Computed values

Task: estimate the r²SCAN+rVV10 result for amorphous 88.4SiO2·5.3Al2O3·6.3MgO (remark: a learned potential made the glass; this method failed its lab check; its conductivities tend to be low).
Answer: diffuson thermal conductivity (Allen-Feldman) at 300 K 0.953 W/(m K) and thermal diffusivity α at 300 K 0.556 mm²/s

Q: What does r²SCAN+rVV10 give for amorphous Sb60S40 (remark: a learned potential made the glass; this method failed its lab check; its conductivities tend to be low)?
A: The diffuson thermal conductivity (Allen-Feldman) at 300 K is 0.176 W/(m K) and the thermal diffusivity α at 300 K is 0.130 mm²/s.

Task: estimate the r²SCAN+rVV10 result for amorphous Ge18Sb24S58 (remark: a learned potential made the glass; this method failed its lab check; its conductivities tend to be low).
Answer: diffuson thermal conductivity (Allen-Feldman) at 300 K 0.176 W/(m K) and thermal diffusivity α at 300 K 0.129 mm²/s

Q: What does r²SCAN+rVV10 give for amorphous Ta50Ti35Bi15 oxide (remark: a learned potential made the glass; this method failed its lab check; its conductivities tend to be low)?
A: The diffuson thermal conductivity (Allen-Feldman) at 300 K is 0.730 W/(m K) and the thermal diffusivity α at 300 K is 0.316 mm²/s.

Q: What does r²SCAN+rVV10 give for amorphous 58SnO2·27ZnO·15WO3 (remark: a learned potential made the glass; this method failed its lab check; its conductivities tend to be low)?
A: The diffuson thermal conductivity (Allen-Feldman) at 300 K is 0.712 W/(m K) and the thermal diffusivity α at 300 K is 0.292 mm²/s.

Task: estimate the r²SCAN+rVV10 result for amorphous 82.4TiO2·17.6Nb2O5 (remark: a learned potential made the glass; this method failed its lab check; its conductivities tend to be low).
Answer: diffuson thermal conductivity (Allen-Feldman) at 300 K 0.984 W/(m K) and thermal diffusivity α at 300 K 0.407 mm²/s

Task: estimate the r²SCAN+rVV10 result for amorphous As26Se41S33 (remark: a learned potential made the glass; this method failed its lab check; its conductivities tend to be low).
Answer: diffuson thermal conductivity (Allen-Feldman) at 300 K 0.149 W/(m K) and thermal diffusivity α at 300 K 0.109 mm²/s

Q: What does r²SCAN+rVV10 give for amorphous 31.1In2O3·51.9ZnO·17Ga2O3 (remark: a learned potential made the glass; this method failed its lab check; its conductivities tend to be low)?
A: The diffuson thermal conductivity (Allen-Feldman) at 300 K is 0.779 W/(m K) and the thermal diffusivity α at 300 K is 0.298 mm²/s.

Task: estimate the r²SCAN+rVV10 result for amorphous Ge16As18P7Se59 (remark: a learned potential made the glass; this method failed its lab check; its conductivities tend to be low).
Answer: diffuson thermal conductivity (Allen-Feldman) at 300 K 0.146 W/(m K) and thermal diffusivity α at 300 K 0.111 mm²/s

Q: What does r²SCAN+rVV10 give for amorphous Sb49Ge19S32 (remark: a learned potential made the glass; this method failed its lab check; its conductivities tend to be low)?
A: The diffuson thermal conductivity (Allen-Feldman) at 300 K is 0.162 W/(m K) and the thermal diffusivity α at 300 K is 0.118 mm²/s.

Q: What does r²SCAN+rVV10 give for amorphous 59In2O3·22Ga2O3·19Al2O3 (remark: a learned potential made the glass; this method failed its lab check; its conductivities tend to be low)?
A: The diffuson thermal conductivity (Allen-Feldman) at 300 K is 0.751 W/(m K) and the thermal diffusivity α at 300 K is 0.305 mm²/s.

Task: estimate the r²SCAN+rVV10 result for amorphous Sb11Te59Se30 (remark: a learned potential made the glass; this method failed its lab check; its conductivities tend to be low).
Answer: diffuson thermal conductivity (Allen-Feldman) at 300 K 0.148 W/(m K) and thermal diffusivity α at 300 K 0.124 mm²/s

Q: What does r²SCAN+rVV10 give for amorphous 72.2ZnO·11.1Ga2O3·16.7GeO2 (remark: a learned potential made the glass; this method failed its lab check; its conductivities tend to be low)?
A: The diffuson thermal conductivity (Allen-Feldman) at 300 K is 0.762 W/(m K) and the thermal diffusivity α at 300 K is 0.290 mm²/s.

Q: What does r²SCAN+rVV10 give for amorphous 71SiO2·19.4P2O5·9.7K2O (remark: a learned potential made the glass; the cells have voids; this method failed its lab check; its conductivities tend to be low)?
A: The diffuson thermal conductivity (Allen-Feldman) at 300 K is 0.636 W/(m K) and the thermal diffusivity α at 300 K is 0.383 mm²/s.

Task: estimate the r²SCAN+rVV10 result for amorphous Ge7Te38S55 (remark: a learned potential made the glass; this method failed its lab check; its conductivities tend to be low).
Answer: diffuson thermal conductivity (Allen-Feldman) at 300 K 0.144 W/(m K) and thermal diffusivity α at 300 K 0.112 mm²/s

Task: estimate the r²SCAN+rVV10 result for amorphous 70HfO2·18BaO·12TiO2 (remark: a learned potential made the glass; this method failed its lab check; its conductivities tend to be low).
Answer: diffuson thermal conductivity (Allen-Feldman) at 300 K 0.682 W/(m K) and thermal diffusivity α at 300 K 0.296 mm²/s

Q: What does r²SCAN+rVV10 give for amorphous Ge24Te76 (remark: a learned potential made the glass; this method failed its lab check; its conductivities tend to be low)?
A: The diffuson thermal conductivity (Allen-Feldman) at 300 K is 0.123 W/(m K) and the thermal diffusivity α at 300 K is 0.110 mm²/s.

Task: estimate the r²SCAN+rVV10 result for amorphous 68.4TiO2·31.6La2O3 (remark: a learned potential made the glass; this method failed its lab check; its conductivities tend to be low).
Answer: diffuson thermal conductivity (Allen-Feldman) at 300 K 0.829 W/(m K) and thermal diffusivity α at 300 K 0.355 mm²/s

Task: estimate the r²SCAN+rVV10 result for amorphous 40.5Al2O3·41.3HfO2·18.3Y2O3 (remark: a learned potential made the glass; this method failed its lab check; its conductivities tend to be low).
Answer: diffuson thermal conductivity (Allen-Feldman) at 300 K 0.887 W/(m K) and thermal diffusivity α at 300 K 0.368 mm²/s

Q: What does r²SCAN+rVV10 give for amorphous 75.4Al2O3·12.3HfO2·12.3SiO2 (remark: a learned potential made the glass; this method failed its lab check; its conductivities tend to be low)?
A: The diffuson thermal conductivity (Allen-Feldman) at 300 K is 1.35 W/(m K) and the thermal diffusivity α at 300 K is 0.545 mm²/s.

Task: estimate the r²SCAN+rVV10 result for amorphous 35ZrO2·31.6HfO2·13Ta2O5·20.3TiO2 (remark: a learned potential made the glass; this method failed its lab check; its conductivities tend to be low).
Answer: diffuson thermal conductivity (Allen-Feldman) at 300 K 0.865 W/(m K) and thermal diffusivity α at 300 K 0.351 mm²/s

Q: What does r²SCAN+rVV10 give for amorphous 38.5Al2O3·51.9SiO2·9.6Ta2O5 (remark: a learned potential made the glass; this method failed its lab check; its conductivities tend to be low)?
A: The diffuson thermal conductivity (Allen-Feldman) at 300 K is 0.887 W/(m K) and the thermal diffusivity α at 300 K is 0.432 mm²/s.

Task: estimate the r²SCAN+rVV10 result for amorphous Si0.56Al0.22Zr0.22O1.328N0.375 (remark: a learned potential made the glass; this method failed its lab check; its conductivities tend to be low).
Answer: diffuson thermal conductivity (Allen-Feldman) at 300 K 0.922 W/(m K) and thermal diffusivity α at 300 K 0.438 mm²/s

Task: estimate the r²SCAN+rVV10 result for amorphous 69.8ZrO2·26TiO2·4.2Ta2O5 (remark: a learned potential made the glass; this method failed its lab check; its conductivities tend to be low).
Answer: diffuson thermal conductivity (Allen-Feldman) at 300 K 1.04 W/(m K) and thermal diffusivity α at 300 K 0.406 mm²/s

Q: What does r²SCAN+rVV10 give for amorphous 50.9Ta2O5·27.7Ga2O3·21.4HfO2 (remark: a learned potential made the glass; this method failed its lab check; its conductivities tend to be low)?
A: The diffuson thermal conductivity (Allen-Feldman) at 300 K is 0.685 W/(m K) and the thermal diffusivity α at 300 K is 0.297 mm²/s.

Q: What does r²SCAN+rVV10 give for amorphous Ge31Se69 (remark: a learned potential made the glass; this method failed its lab check; its conductivities tend to be low)?
A: The diffuson thermal conductivity (Allen-Feldman) at 300 K is 0.153 W/(m K) and the thermal diffusivity α at 300 K is 0.121 mm²/s.

Q: What does r²SCAN+rVV10 give for amorphous Sb28Te20Se52 (remark: a learned potential made the glass; this method failed its lab check; its conductivities tend to be low)?
A: The diffuson thermal conductivity (Allen-Feldman) at 300 K is 0.168 W/(m K) and the thermal diffusivity α at 300 K is 0.131 mm²/s.

Task: estimate the r²SCAN+rVV10 result for amorphous Si0.83Zr0.17O1.556N0.296 (remark: a learned potential made the glass; this method failed its lab check; its conductivities tend to be low).
Answer: diffuson thermal conductivity (Allen-Feldman) at 300 K 0.818 W/(m K) and thermal diffusivity α at 300 K 0.450 mm²/s

Task: estimate the r²SCAN+rVV10 result for amorphous Al63P30Si7 oxide (remark: a learned potential made the glass; this method failed its lab check; its conductivities tend to be low).
Answer: diffuson thermal conductivity (Allen-Feldman) at 300 K 1.03 W/(m K) and thermal diffusivity α at 300 K 0.476 mm²/s

Q: What does r²SCAN+rVV10 give for amorphous Hf82Ta18 oxide (remark: a learned potential made the glass; this method failed its lab check; its conductivities tend to be low)?
A: The diffuson thermal conductivity (Allen-Feldman) at 300 K is 0.815 W/(m K) and the thermal diffusivity α at 300 K is 0.323 mm²/s.

Task: estimate the r²SCAN+rVV10 result for amorphous 37.9Ta2O5·62.1HfO2 (remark: a learned potential made the glass; this method failed its lab check; its conductivities tend to be low).
Answer: diffuson thermal conductivity (Allen-Feldman) at 300 K 0.724 W/(m K) and thermal diffusivity α at 300 K 0.309 mm²/s

Task: estimate the r²SCAN+rVV10 result for amorphous Hf0.5Lu0.38Al0.12O0.7N0.7 (remark: a learned potential made the glass; this method failed its lab check; its conductivities tend to be low).
Answer: diffuson thermal conductivity (Allen-Feldman) at 300 K 0.707 W/(m K) and thermal diffusivity α at 300 K 0.303 mm²/s